Simulation summary

Within DFT (LDA), ordered Mg₀.₂₅Zn₀.₇₅Te [P3m1] is found to have a volume of 28.7 Å³ per atom.
MgHf₂Ir [Fm3̄m] was studied in AM05+SOC, where its volume equals 18.1 Å³ per atom.
H₂As₂ZrO₆ [P3̄m1] was studied in HSE06+D3, where its volume equals 14.0 Å³ per atom.
Zr₃CN₂ [Immm] was studied in DFT-r2SCAN, where its volume equals 12.4 Å³ per atom.
YHfAl [P4/nmm] was studied in DFT-PBEsol, where its volume equals 23.7 Å³ per atom.
Within SevenNet-l3i5 (machine-learned potential), Cu₂HgSiSeS₂Te [Cm] (uniaxial [100] strain of -1%) is found to have a volume of 22.8 Å³ per atom.
Cs2CaTe2 [Ibam] was studied in DFT-PBEsol, where its volume equals 48.2 Å³ per atom.
ordered Ga₀.₇₅Al₀.₂₅P₀.₅Sb₀.₅ [R3m] was studied in CAM-B3LYP+SOC, where its volume equals 24.5 Å³ per atom.